Simulation summary

monoclinic PdNa2P2O7 (C2/c, No. 15)
functional: r2SCAN meta-GGA
highest LO frequency of the IR-active modes: 1230 1/cm

monoclinic Cr2CoSe4 (C2/m, No. 12), at a temperature of 600 K
functional: r2SCAN meta-GGA
κL along a in a single 100 nm grain: 1.1 W/mK
κL along b in a single 100 nm grain: 1.7 W/mK
c-axis κph within one 100 nm crystallite: 1.6 W/mK

KYW2O8 (C2/c)
functional: r2SCAN meta-GGA
static relative permittivity: 12.7

rhombohedral SrMnB2O6 (R-3, No. 148)
functional: r2SCAN+U
atomic volume: 10.9 Å³/atom

tetragonal ZrP2S6 (P42/m, No. 84), free carriers (electrons)
functional: r2SCAN + SOC
highest power factor normalised by the relaxation time at 300 K with a Seebeck coefficient of magnitude no less than 100 microvolts per K: 3.5 ×10¹⁰ W/(m K² s)

orthorhombic VSr2N3 (Cmce, No. 64), hole carriers
functional: HSE06 + SOC
thermopower S with 1e+18 carriers/cm³ at 300 K: 593 μV/K
thermopower S with 1e+19 carriers/cm³ at 300 K: 396 μV/K
thermopower S with 1e+20 carriers/cm³ at 300 K: 205 μV/K
thermopower S with 1e+21 carriers/cm³ at 300 K: 46 μV/K

orthorhombic Ag2GeSe2S (Cmc21, No. 36)
functional: r2SCAN+rVV10 and r2SCAN
maximum thickness-shear electromechanical coupling coefficient k²: 2.7 %
maximum effective transverse piezoelectric stress constant of a clamped thin film: 0.25 C/m2
maximum thin-film energy harvesting figure of merit: 0.58 GPa

Cu2MgIn2S5 (Cm), holes
functional: r2SCAN + SOC
remark: The undoped crystal's own electrons and holes change the coefficient by 10 μV/K or more up to 10¹⁹ per cm³ at 600 K and up to 10¹⁹ at 900 K, and the second set's often at heavier doping and lower temperature too. Those values, of which some even have their sign reversed, hang on the gap, and on giving electrons and holes the same relaxation time. r2SCAN usually makes a gap too narrow. HSE06 gives these bands a gap of 1.26 eV
thermopower S with 1e+18 carriers/cm³ at 900 K: -163 μV/K
thermopower S with 1e+19 carriers/cm³ at 900 K: 87 μV/K
thermopower S with 1e+20 carriers/cm³ at 900 K: 271 μV/K
thermopower S with 1e+21 carriers/cm³ at 900 K: 114 μV/K